Computed values

r²SCAN+rVV10 run on CaLu2Te4 in P2/m finished: total magnetic moment per atom = 0.00 μB per atom
r2SCAN run on NaAg₂BiO₄ in P2/c, #13 finished: total magnetic moment per atom = 0.00 μB per atom
r2SCAN run on Lu₂PBr in R-3m, #166 finished: total magnetic moment per atom = 0.00 μB per atom
r²SCAN+rVV10 run on CdSn₅Te₆ in P3m1, #156 finished: total magnetic moment per atom = 0.00 μB per atom
r²SCAN+rVV10 run on KPtAs in P2₁3, #198 finished: total magnetic moment per atom = 0.00 μB per atom
r2SCAN run on Ba₁₀V₆O₂₅ in P-6, #174 finished: total magnetic moment per atom = 0.00 μB per atom
PBEsol run on CaCuSbAs in P4/nmm finished: total magnetic moment per atom = 0.00 μB per atom
r2SCAN run on TiReTc in P-3m1, #164 finished: total magnetic moment per atom = 0.00 μB per atom
r2SCAN run on LiPd2B in R3m finished: total magnetic moment per atom = 0.00 μB per atom
r²SCAN+rVV10 run on KSnCl₃ in P-31m, #162 finished: total magnetic moment per atom = 0.00 μB per atom
HSE06+D3 run on tetragonal BiOBr in P4/nmm finished: total magnetic moment per atom = 0.00 μB per atom
r2SCAN run on MoAl₁₂ in Im-3, #204 finished: total magnetic moment per atom = 0.00 μB per atom
r²SCAN+rVV10 run on Al(SCN)S in Pmn21 finished: total magnetic moment per atom = 0.00 μB per atom
r2SCAN run on SnF₂ in Pna2₁, #33 finished: total magnetic moment per atom = 0.00 μB per atom
r²SCAN+rVV10 run on Hf₃Te₂ in I4/mmm, #139 finished: total magnetic moment per atom = 0.00 μB per atom
r2SCAN run on InGa₂Si₃S₃ in C2/m, #12 finished: total magnetic moment per atom = 0.00 μB per atom
HSE06 run on PbHfO₃ in P4mm, #99 finished: total magnetic moment per atom = 0.00 μB per atom
r2SCAN run on Li2PtBi in F-43m finished: total magnetic moment per atom = 0.00 μB per atom
r²SCAN+rVV10 run on Rb₂K₂BeP₂ in R-3m, #166 finished: total magnetic moment per atom = 0.00 μB per atom
vdW-DF3-opt2 run on ThTe₂I₂ in P-1, #2 finished: total magnetic moment per atom = 0.00 μB per atom
r2SCAN run on BaSmNi₂O₆ in P4/mmm, #123 (remark: 4f moments left out) finished: total magnetic moment per atom = 0.10 μB per atom
r2SCAN run on SnGeSe2 in R3m finished: total magnetic moment per atom = 0.00 μB per atom
r2SCAN run on LiLaSn in P63mc finished: total magnetic moment per atom = 0.00 μB per atom
r²SCAN+rVV10 run on 2H-MoS₂ in P6₃/mmc, #194 finished: total magnetic moment per atom = 0.00 μB per atom